crystal, system, theory, remark, result
N2H4 adsorbed on bare β-Ga2O3(010), "coverage 0.73 per nm², intact", r2SCAN+rVV10, "the surface is metastable, as it has a lower form", "total Bader charge summed over the adsorbate atoms, net of nuclear charge 0.22 e; vacuum-level change caused by the adsorbate -1.18 eV"
NH3 adsorbed on Mo(110) precovered with 2.9 (CH3)3CN per nm², 1.75 nm² cell, rev-vdW-DF2, -, "q_Bader(ads) 0.05 e; work function change upon adsorption, ΔΦ -0.25 eV; highest-frequency harmonic mode of the adsorbate 3435 cm-1"
Al(CH3CH(CH2)CH3)(N(CH3)2) adsorbed on Al/Sc-terminated Al3Sc(111), -, rev-vdW-DF2, -, q_Bader(ads) -0.04 e; ΔΦ upon adsorption (1 adsorbate per 1.16 nm²) -0.47 eV; highest-frequency harmonic mode of the adsorbate 2998 cm-1
Ru(EtCp)(dmpd) adsorbed on Ru(0001) precovered with 0.6 dmpd per nm², "1.59 nm² cell, dmpd: 2,4-dimethylpentadienyl", rev-vdW-DF2, -, "q_Bader(ads) 0.04 e; work function change upon adsorption, ΔΦ -1.02 eV; highest-frequency harmonic mode of the adsorbate 3146 cm-1"